Al_{Sn}–Al_{Sn} in tetragonal rutile tin dioxide (charge -1, spin 1/2, about Cs symmetry, nucleus: Sn with 6 O at 2.05 to 2.10 Å, 4.69 Å from the atom with the most spin, mean of 2 alike) was studied in HSE06 (remark: the isotropic part lacks core polarization), where its isotropic ¹¹⁹Sn hyperfine coupling constant A_iso equals 12.5 MHz and its anisotropic part (A∥ − a)/2 of the ¹¹⁹Sn hyperfine interaction equals -1.18 MHz.